Task: estimate the HSE06 result for lead manganese tungstate (space group C2/m).
Answer: theoretical Eg 2.12 eV